In experiments on unstrained IrO2 (rutile, P42/mnm), the highest zone-centre phonon is 752 cm⁻¹ (A1g, highest of Raman-active modes only, Raman scattering). hybrid DFT (HSE06) gives IrO2 (space group P42/mnm) (+2.25% shear strain between [100] and [001]) (remark: without LO-TO splitting) a highest zone-center phonon frequency of 770 cm⁻¹.
HISS predicts that PtAg3 (space group Pm-3m) (remark: without LO-TO splitting) has a highest zone-center phonon frequency of 174 cm⁻¹.
DFT (PBEsol) predicts that Lu2S (space group P4/nmm) (remark: without LO-TO splitting) has a highest zone-center phonon frequency of 312 cm⁻¹.
r2SCAN+D3(BJ) gives Mg2SnSiN4 (space group I-42m) ([100] axis strained by -4.5%, remaining dimensions unchanged) (remark: without LO-TO splitting) a highest zone-center phonon frequency of 846 cm⁻¹.